Simulation summary

PBE gives Ti2P (P-62m) a volume of 14.8 Å³/atom. r2SCAN gives Ni3Au3Sn2 (R-3m) (biaxial ε_∥ = +1%, (10-10) plane) a lattice constant c of 24.39 Å, a density of 12.79 g/cm³, a mean distance to the nearest neighbour of 2.601 Å, a shortest distance from Sn to its first shell of neighbours of 2.488 Å, a longest distance from Sn to its first shell of neighbours of 2.926 Å and a strain normal to the (10-10) plane of -1.512 %. HSE06+D3(BJ) gives a free-standing 2D crystal of GeSnI4 (ε_biax = +1.5% in plane) an electron affinity of 3.94 eV. PBEsol predicts that InGaAlSb3 (P3m1) has a shear modulus (Hill average) of 25.15 GPa, a Young's modulus (Hill average) of 64.33 GPa, an elastic constant C11 of 85.53 GPa, an elastic constant C12 of 32.52 GPa, an elastic constant C13 of 26.85 GPa and an elastic constant C33 of 93.33 GPa. HSE06@PBE gives Ga2AlP3 (Imm2) a computed smallest direct gap of 2.723 eV. CHGNet 0.3.0 (machine-learned potential) gives CdNiO2 (R-3m) a shear modulus (Hill average) of 21.27 GPa, a Young's modulus (Hill average) of 60.18 GPa, an elastic constant C11 of 150.2 GPa, an elastic constant C12 of 115.3 GPa, an elastic constant C13 of 88.25 GPa and an elastic constant C33 of 174.7 GPa. PBE predicts that SnSi3O8 (C2) (biaxial ε_∥ = +1%, (001) plane) has a lattice constant a of 7.407 Å, a lattice constant b of 7.376 Å, a lattice constant c of 7.335 Å, a density of 2.743 g/cm³, a mean distance to the nearest neighbour of 1.656 Å and a shortest distance from Si to its first shell of neighbours of 1.623 Å. PBE+D3 predicts that Mg2PI (R3m) (in the Mg2PBr lattice) has a bulk modulus of 44 GPa. r2SCAN gives ScYAl2O6 (P-3m1) a formation energy of -3.53 eV/atom. PBE+D3(BJ) gives AlB5N6 (P-62m) (at 1 GPa) a computed band gap of 3.81 eV. PBE gives Sc2InGaSe6 (R3) (biaxial ε_∥ = +1%, (0001) plane) (remark: doubtful: the gap is so narrow that the bands may be inverted) a hole mass (harmonic mean over directions) of 0.647 m_e. revPBE predicts that In3Sn (Cmmm) (biaxial ε_∥ = +1.5%, (010) plane) has a density of states within about 0.2 eV of the Fermi level of 0.483 states/eV per atom. r2SCAN predicts that TaVS5 (I4mm) (in the TaNbS5 lattice) has a computed band gap of 0.00 eV. PBEsol predicts that tetragonal SnF2 has an energy relative to the P212121 structure of -0.14 meV/atom. MACE-MPA-0 (machine-learned potential) gives Cd4SeTe3 (P3m1) (biaxial ε_∥ = +1%, (0001) plane) (remark: without LO-TO splitting) a highest zone-center phonon of 169 cm-1. PBE gives Fe6Co6PtNi (P4mm) (biaxial ε_∥ = +1%, (100) plane) a density of states within about 0.4 eV of the Fermi level of 0.857 states/eV per atom, a spin polarisation near the Fermi level of -60.00 %, a largest spin moment on one atom of 2.808 μB, an energy relative to the unstrained cell of 1.462 meV/atom and a mean in-plane stress, positive in tension of 1.970 GPa.